First-principles data

With PBEsol, we obtain for NiIrGe2 [P21/m] (remark: without LO-TO splitting) a highest optical phonon frequency at Γ of 277 cm^-1.
Calculations on C10H16O5 [P1] (at 0.5 GPa) with r²SCAN+D3(BJ) (remark: without LO-TO splitting) yield a highest optical phonon frequency at Γ of 3497 cm^-1.
Calculations on K6O2ClBr [Cmmm] with MACE-MPA-0 (machine-learned potential) (remark: without LO-TO splitting) yield a highest optical phonon frequency at Γ of 286 cm^-1.
Calculations on Ca2AlO4 [I4/mmm] with SevenNet-l3i5 (machine-learned potential) (remark: without LO-TO splitting) yield a highest optical phonon frequency at Γ of 724 cm^-1.
Calculations on CaLaGaSn [Amm2] with PBEsol (remark: without LO-TO splitting) yield a highest optical phonon frequency at Γ of 177 cm^-1.
With PBEsol, we obtain for yttrium platinum borocarbide [I4/mmm] (remark: without LO-TO splitting) a highest optical phonon frequency at Γ of 1367 cm^-1.
Calculations on LaAgN [P4/nmm] with MACE-MPA-0 (machine-learned potential) (remark: doubtful: it relaxed to a cell whose proportions differ from the given one's by over 8%; without LO-TO splitting) yield a highest optical phonon frequency at Γ of 477 cm^-1.
With PET-OMat-S (machine-learned potential), we obtain for Sn4Pb2S3Te3 [P3m1] (remark: without LO-TO splitting) a highest optical phonon frequency at Γ of 205 cm^-1.
Calculations on C5H3Cl2HgI2As [C2/c] with MACE-MPA-0+D3(BJ) (machine-learned potential) (remark: without LO-TO splitting) yield a highest optical phonon frequency at Γ of 3087 cm^-1.
With r²SCAN+D3(BJ), we obtain for C18H10Br2N2O4 [P21/c] (at 0.5 GPa) (remark: doubtful: the cell's symmetry or starting geometry may have kept it from a lower structure; without LO-TO splitting) a highest optical phonon frequency at Γ of 3218 cm^-1.
Calculations on Bi2SiN2O2 [P-3m1] with LDA (remark: without LO-TO splitting) yield a highest optical phonon frequency at Γ of 1244 cm^-1.
With r2SCAN, we obtain for UCd2O5 [C2/c] (+3% biaxial strain in the (001) plane, other dimensions held) (remark: without LO-TO splitting) a highest optical phonon frequency at Γ of 679 cm^-1.
Calculations on DyLuNi2Ga4 [Amm2] with MACE-MPA-0 (machine-learned potential) (remark: not the ground state; without LO-TO splitting) yield a highest optical phonon frequency at Γ of 206 cm^-1.
Calculations on MgCd4STe4 [I-4m2] with PBEsol (remark: without LO-TO splitting) yield a highest optical phonon frequency at Γ of 278 cm^-1.
Calculations on Ta3Mo4 [R3m] with EAM (force field) (remark: without LO-TO splitting) yield a highest optical phonon frequency at Γ of 227 cm^-1.
With r2SCAN, we obtain for TaWB [P4/mbm] (remark: without LO-TO splitting) a highest optical phonon frequency at Γ of 586 cm^-1.
Calculations on HfZrIrCo [F-43m] with MACE-MPA-0 (machine-learned potential) (remark: not the ground state; without LO-TO splitting) yield a highest optical phonon frequency at Γ of 178 cm^-1.
With MACE-MPA-0 (machine-learned potential), we obtain for BaMn2F6 [P-31m] (remark: without LO-TO splitting) a highest optical phonon frequency at Γ of 383 cm^-1.
Calculations on KAlO2 [Pbca] (+0.8% biaxial strain in the (001) plane) with PBEsol (remark: without LO-TO splitting) yield a highest optical phonon frequency at Γ of 891 cm^-1.
With r2SCAN, we obtain for LuSb2O4Cl [P4/mmm] (remark: without LO-TO splitting) a highest optical phonon frequency at Γ of 574 cm^-1.
With PBEsol, we obtain for AgIn4I5 [R-3m] (remark: without LO-TO splitting) a highest optical phonon frequency at Γ of 108 cm^-1.
Calculations on SrAu3Ga [P4/nmm] with SevenNet-0 (machine-learned potential) (remark: without LO-TO splitting) yield a highest optical phonon frequency at Γ of 204 cm^-1.
Calculations on NbV8Mo [C2/m] with MACE-MPA-0 (machine-learned potential) (remark: without LO-TO splitting) yield a highest optical phonon frequency at Γ of 262 cm^-1.
Calculations on Hf2V2C3N [R-3m] with PBEsol (remark: without LO-TO splitting) yield a highest optical phonon frequency at Γ of 690 cm^-1.
With MACE-MPA-0 (machine-learned potential), we obtain for NbTi2O6 [P-31m] (remark: without LO-TO splitting) a highest optical phonon frequency at Γ of 574 cm^-1.
With PET-OMat-S (machine-learned potential), we obtain for MnPt10 [C2/m] (remark: without LO-TO splitting) a highest optical phonon frequency at Γ of 199 cm^-1.
With PET-OMAD-S (machine-learned potential), we obtain for V3O [I-42m] (remark: without LO-TO splitting) a highest optical phonon frequency at Γ of 462 cm^-1.
With AM05, we obtain for SrTe3 [P-421m] (remark: without LO-TO splitting) a highest optical phonon frequency at Γ of 157 cm^-1.
With PBEsol, we obtain for Mn6GaSn [P4/mmm] (remark: not the ground state; doubtful; without LO-TO splitting) a highest optical phonon frequency at Γ of 291 cm^-1.
Calculations on RuGaF6 [R-3] with PBEsol (remark: without LO-TO splitting) yield a highest optical phonon frequency at Γ of 610 cm^-1.
Calculations on Ag2Cu5 [R-3m] with EAM (force field) (remark: without LO-TO splitting) yield a highest optical phonon frequency at Γ of 258 cm^-1.
Calculations on MgMnSe2 [P-4m2] with PBEsol (remark: without LO-TO splitting) yield a highest optical phonon frequency at Γ of 285 cm^-1.